Computed values

According to r²SCAN, a Si vacancy near the interface of SiO2 on relaxed Si0.5Ge0.5(001) (4.9 Å into the Si0.5Ge0.5 from interface 2, at a site bonded to 2 Ge + 2 Si) (remark: one site in one model; a metastable level in HSE06; a nearby site is lower; a lower state of another sort isn't counted; the same calculation in HSE06 missed its lab check) has an E_t − E_v (0/-1), Si0.5Ge0.5 of 0.32 eV.